DFT results

Q: What does rev-vdW-DF2//r²SCAN+rVV10 give for the reaction Ni(SMe2)* + 2 Cl* → Ni vacancy + NiCl2(SMe2)(g) at a top Ni atom (originally bonded to 5 Cl) on NiCl2(10-14) (1.44 nm² surface cell) (remark: not checked against measurements)?
A: The E_des of the etch product is 2.82 eV.

Q: What does ωB97M-V//r²SCAN+rVV10 give for the reaction Hf(CH3CN)* + 4 Cl* → Hf vacancy + HfCl4(CH3CN)(g) at a top Hf atom (originally bonded to 4 O and 3 Cl) on chlorinated (-111) facet of m-HfO2 carrying 9.2 Cl per square nanometre (1.31 nm² surface cell) (remark: not checked against measurements; includes the strain of a crowded layer; may include a rearrangement of the surface)?
A: The E_des of the etch product is 2.20 eV.

Q: What does HSE06-D3(BJ)//r²SCAN+rVV10 give for the reaction In(CH3)* + 2 F* → In vacancy + InF2(CH3)(g) at a top In atom (originally bonded to 3 O and 3 F) on fluorinated (111) surface of cubic bixbyite In2O3, 3.4 F atoms/nm² (1.78 nm² surface cell) (remark: not checked against measurements; a state may be metastable)?
A: The E_des of the etch product is 4.61 eV.

Task: estimate the r²SCAN+rVV10 result for the reaction AlI3* → Al vacancy + AlI3(g) at a top Al atom (originally bonded to 5 F) on α-AlF3(01-12), five-coordinated site (1.92 nm² surface cell) (remark: not checked against measurements; a state may be metastable).
Answer: E_des of the etch product 2.59 eV

Q: What does rev-vdW-DF2//r²SCAN+rVV10 give for the reaction Ca(CH3)2* → Ca vacancy + Ca(CH3)2(g) at a top Ca atom (originally bonded to 7 F) on CaF2(111) (1.52 nm² surface cell) (remark: not checked against measurements)?
A: The E_des of the etch product is 5.09 eV.

Task: estimate the HSE06-D3(BJ)//r²SCAN+rVV10 result for the reaction GaI* + 2 F* → Ga vacancy + GaF2I(g) at a top Ga atom (originally bonded to 5 F) on GaF3(01-12), fivefold site (2.01 nm² surface cell) (remark: not checked against measurements; a state may be metastable).
Answer: E_des of the etch product 4.00 eV

Q: What does HSE06-D3(BJ)//r²SCAN+rVV10 give for the reaction Mg(HCOO)2* → Mg vacancy + Mg(HCOO)2(g) at a top Mg atom (originally bonded to 5 F) on MgF2(110) (1.58 nm² surface cell) (remark: not checked against measurements; a state may be metastable)?
A: The E_des of the etch product is 5.21 eV.

Task: estimate the ωB97M-V//r²SCAN+rVV10 result for the reaction Mg(NH3)* + 2 Cl* → Mg vacancy + MgCl2(NH3)(g) at a top Mg atom (originally bonded to 5 Cl) on MgCl2(10-14) (1.56 nm² surface cell) (remark: not checked against measurements).
Answer: E_des of the etch product 3.27 eV

Q: What does r²SCAN+rVV10 give for the reaction Ga(HCOO)3* + 3 H* (on O) → Ga vacancy holding 3 H + Ga(HCOO)3(g) at a top Ga atom (originally bonded to 3 O) on bare β-Ga2O3(010) (1.37 nm² cell) (remark: not checked against measurements; a state may be metastable; the surface is metastable, as it has a lower form)?
A: The E_des of the etch product is 5.01 eV.

Task: estimate the ωB97M-V//r²SCAN+rVV10 result for the reaction Al* + 3 F* → Al vacancy + AlF3(g) at a top Al atom (originally bonded to 2 O and 2 F) on amorphous Al2O3 with 7.2 F per nm² (1.11 nm² cell) (remark: not checked against measurements; one patch of a glass that a learned potential made; the surface is metastable, as it has a lower form).
Answer: E_des of the etch product 3.16 eV

Q: What does rev-vdW-DF2//r²SCAN+rVV10 give for the reaction Zn(HCOO)2* → Zn vacancy + Zn(HCOO)2(g) at a top Zn atom (originally bonded to 4 F and 1 O) on (10-10) surface of fluorinated wurtzite-type ZnO, 11.9 F atoms/nm² (1.34 nm² surface cell) (remark: not checked against measurements; the surface is metastable, as it has a lower form)?
A: The E_des of the etch product is 2.41 eV.

Task: estimate the RPBE//r²SCAN+rVV10 result for the reaction ZrI2* + 2 F* → Zr vacancy + ZrF2I2(g) at a top Zr atom (originally bonded to already come out onto the surface, 6.4 Å from its site, and has 6 F) on fluorinated (-111) surface of monoclinic ZrO2 with 18.0 F atoms per nm² (rebuilt surface geometry, in-plane cell area 1.33 nm²) (remark: not checked against measurements; a state may be metastable; the surface has many rebuilt forms, and lower ones may exist; the surface is metastable, as it has a lower form).
Answer: E_des of the etch product 0.63 eV

Task: estimate the r²SCAN+rVV10 result for the reaction LaBr3* → La vacancy + LaBr3(g) at a top La atom (originally bonded to 9 F) on LaF3(0001) (1.33 nm² surface cell) (remark: not checked against measurements).
Answer: E_des of the etch product 6.89 eV

Q: What does rev-vdW-DF2//r²SCAN+rVV10 give for the reaction Zr(hfac)2* + 2 F* → Zr vacancy + ZrF2(hfac)2(g) at a top Zr atom (originally bonded to 6 F) on beta-ZrF4 (100) (1.54 nm² surface cell) (remark: not checked against measurements; crowded by its periodic images)?
A: The E_des of the etch product is 2.39 eV.

Q: What does RPBE//r²SCAN+rVV10 give for the reaction Hf(CF3COO)2* + 2 F* → Hf vacancy + HfF2(CF3COO)2(g) at a top Hf atom (originally bonded to 6 F) on HfF4(100) (1.52 nm² surface cell) (remark: not checked against measurements)?
A: The E_des of the etch product is 0.57 eV.

Q: What does RPBE//r²SCAN+rVV10 give for the reaction Zn(HCOO)* + Cl* → Zn vacancy + ZnCl(HCOO)(g) at a top Zn atom (originally bonded to 4 Cl) on (100)-oriented δ-ZnCl2 surface (1.82 nm² surface cell) (remark: not checked against measurements)?
A: The E_des of the etch product is 1.30 eV.